First-principles data

r2SCAN molecular dynamics run on rearranged form of amorphous Si3N4 with NH2 and NH, one impact of a neutral 50 eV Ar atom, incident along the normal, on a line that passes 1.32 Å from N 3.1 Å below the top and 1.86 Å from N 2.8 Å below the top, slab at 0 K, depths below the host's highest atom, negative above it (remark: one trajectory, not a mean; a learned potential made the glass) finished: projectile's kinetic energy 0.8 fs into the simulation = 50.03 eV, projectile's kinetic energy 5 fs into the simulation = 50.02 eV, projectile's kinetic energy 9.2 fs into the simulation = 49.88 eV, projectile's kinetic energy 13.4 fs into the simulation = 48.92 eV, projectile's kinetic energy 17.6 fs into the simulation = 44.63 eV, projectile's kinetic energy 22.9 fs into the simulation = 28.60 eV
LAK with a full core hole on r2SCAN geometries run on non-crystalline In-Zn oxide of metal composition In:Zn = 1:1, O atom (neighbours Zn at 1.86 Å (which has 4 O), Zn at 2.00 Å (4 O), Zn at 2.02 Å (5 O), In at 2.09 Å (5 O)), defect-free, quenched sample 6, 1 eV broadening, energy scale calibrated to ZnO's measured peak (remark: not checked against measurements; a learned potential made the glass) finished: O K-edge absorption cross section at the 1st of 2 peaks = 1.08 Mb, absolute height of the 2nd of 2 peaks in the oxygen K-edge absorption spectrum = 0.85 Mb